Computed values

binary-encounter-Bethe (BEB) theory on G0W0 levels//ωB97X-D3(BJ) run on gaseous Mo(PMe3), name: (trimethylphosphine)molybdenum (remark: not checked against measurements; a ground state's spin is unsure) finished: total electron ionization cross section at 8 eV = 1.89 Å², total electron ionization cross section at 10 eV = 3.70 Å², total electron ionization cross section at 12 eV = 5.41 Å², total electron ionization cross section at 15 eV = 7.95 Å², total electron ionization cross section at 20 eV = 12.4 Å², total electron ionization cross section at 30 eV = 18.1 Å²
binary-encounter-Bethe (BEB) theory on Hartree-Fock orbitals with an ωB97M-V threshold run on gaseous Se(NEtMe)2, name: bis(ethylmethylamido)selenium (remark: not checked against measurements) finished: total electron ionization cross section at 8 eV = 0.00645 Å², total electron ionization cross section at 10 eV = 0.641 Å², total electron ionization cross section at 12 eV = 1.59 Å², total electron ionization cross section at 15 eV = 3.66 Å², total electron ionization cross section at 20 eV = 8.78 Å², total electron ionization cross section at 30 eV = 16.6 Å²